Computed values

r2SCAN predicts that Ni3Mn2Si (No. 194) has a N(E) within ~0.4 eV of EF of 0.466 states/eV per atom, a spin polarization ratio near the Fermi energy of -9.87 % and a max. atomic spin moment ms of 3.942 μB.
PBEsol gives a Si_{i}[0] center in SnSi11 (No. 6) (24-atom cell) a largest displacement of a host atom of 0.192 Å.